DFT results

crystal	space group	case	theory	result
SrAlSi (112̄2) surface	P6̄m2, #187	-	r2SCAN meta-GGA	surface formation energy 0.84 J m-2
β-BeO	-	-	r2SCAN meta-GGA	net spin moment 0.00 Bohr magnetons per atom
Ti4O6NF	Cm	-	r2SCAN+U with the gap of HSE06, with independent particles	extinction coefficient κ of the film at a wavelength of 248 nm 1.30; Re(ñ) of the film at 248 nm 3.14
KCd₂AlTe₄	I4̄2m, #121	-	r2SCAN+rVV10	frequency of the lowest Γ-point optical mode 24 cm⁻¹; maximum vibrational wavenumber 340 cm⁻¹
KCr₇O₁₂	R3̄, #148	-	r2SCAN meta-GGA	E_form -2.18 eV atom⁻¹
Nb19Ge5	Pmmm	-	r2SCAN meta-GGA	net spin moment 0.00 Bohr magnetons per atom
Zr₃TiN₄	C2/m, #12	-	r2SCAN meta-GGA	net spin moment 0.00 Bohr magnetons per atom
La5AuTe4	I4/m	-	r2SCAN meta-GGA	cell volume per atom 33.6 Å^3/atom
MgCd₂ZnO₄	Imma, #74	-	AMSET without the carriers' screening of phonons (r2SCAN's bands fitted to HSE06's, with spin-orbit coupling)	electron mobility at 600 K (AMSET) 50 cm2/V·s; AMSET-calculated power factor (PF) at 600 K, maximised over electron concentration 2.2 μW/(cm K²); AMSET-predicted Seebeck coefficient α at 600 K for 10¹⁹ cm⁻³ electron doping -177 μV/K; maximum n-type thermoelectric figure of merit at 600 K for an assumed κ_L 0.11; electron drift mobility along the second-best axis at T = 600 K from AMSET 48 cm2/V·s; electron POP scattering rate at 600 K (undoped crystal) 148.4 per ps
Ba₂SnO₂S₂	I4/mmm, #139	-	r2SCAN+rVV10	cell volume per atom 20.7 Å^3/atom
Na₃VMn₆Ga₂As₈	P3̄m1, #164	-	r2SCAN meta-GGA	cell volume per atom 20.5 Å^3/atom
Al5Ge3	Cmcm	-	r2SCAN meta-GGA	net spin moment 0.00 Bohr magnetons per atom
LuCuO₃	P1̄, #2	-	r2SCAN+U+rVV10	E_form -2.27 eV atom⁻¹
RbGeF3	Pna21	(010) surface	r2SCAN meta-GGA	surface formation energy 0.11 J m-2
Os₂TiAl	P4/mmm, #123	-	r2SCAN meta-GGA	bulk modulus B_0 260 GPa
La₃Cu₃BiSb₃	R3c, #161	temperature: 900, carriers: holes, doping: 19	r2SCAN meta-GGA	ħω_po 16 meV; input longitudinal modulus for the AMSET calculation 136 GPa